Calculated properties

Crystal  Case  Functional  Remark  Result
amorphous In-Ga-Zn oxide (In:Ga:Zn = 3:1:1)  Zn atom (neighbours O at 1.91, 1.92, 1.98 and 2.07 Å; nearest metal Zn at 2.98 Å), defect-free, quenched sample 1  LAK ΔSCF on r2SCAN geometries  not checked against measurements; a learned potential made the glass  ΔBE(Zn 2p) relative to the Zn mean in the defect-free film -0.15 eV
amorphous HfO2 and amorphous SiO2 between TiN(001) electrodes with 1.7 more O per nm²  N atom (bonded to 5 Ti at 2.07 to 2.19 Å and 1 La at 2.85 Å; bonded to the added La; in the electrode's outer plane against the amorphous HfO2) at La on Hf's site (2.9 Å into the amorphous HfO2 from the electrode's outer plane) in a stack  PBEsol ΔSCF on r2SCAN geometries  atoms' shifts narrowly missed their lab check; one small model of the interface; includes a wider rearrangement of the stack  change in the same atom's N 1s binding energy on introducing the defect -0.06 eV; initial-state contribution to the N 1s core-level shift relative to the same atom without the defect -0.01 eV; final-state relaxation contribution to the N 1s BE shift vs. the same atom with no defect -0.05 eV